We ran r2SCAN+rVV10 on the reaction ZnEt2 → ZnEt* + Et* (dissociative adsorption) on adsorbate-free InAs(110) (1.57 nm² surface cell) and found that its Zn-As bond length of the newly formed bond in the product is 2.31 Å and its C-In bond length of the newly formed bond in the product is 2.19 Å.
When an O atom (bonded to 2 In and 1 Ga; 3.55 Å from the defect) at an O vacancy holding two H (charge +2; as one H on metal and a hydroxyl; the missing O was bonded to 2 In and 2 Ga; nearest metals Ga at 2.0 Å, In at 2.3 Å, Ga at 2.3 Å, In at 3.0 Å and In at 3.3 Å) in amorphous In-Ga oxide (In:Ga = 1:1) is calculated with r²SCAN (remark: not checked against measurements; a learned potential made the glass; without the cell's charged background, about 0.2 eV higher per unit of positive charge; with the core hole its sign may differ), the O 1s binding energy shift without final-state effects, relative to the O average in the defect-free film is -0.02 eV and the defect-induced initial-state shift in the O 1s binding energy of the same atom is 0.05 eV.
We ran RPBE on Mg diffusion along the Σ9 (114)[1-10] symmetric tilt grain boundary in bcc Mo (remark: the same calculation in r2SCAN missed its lab check) and found that its E(substitutional Mg) − E(most stable Mg state there) is 0.00 eV, its relative stability of the Mg_Mo–V_Mo pair (energy above the most stable Mg state there) is 1.29 eV and its ΔE of the Mg interstitial or interstitialcy vs. the most stable Mg configuration there is 1.34 eV.
When a C atom (bonded to 3 H and C; one of 2 alike) of intact adsorbed acetylacetone (enol) on bare Cu(100) surface (θ = 0.99 nm⁻²) is calculated with RPBE ΔSCF on r2SCAN+rVV10 geometries (remark: its lab check passed, but had no case like this), the EB(C 1s) (EF = 0, calibrated to one experimental line) is 284.67 eV.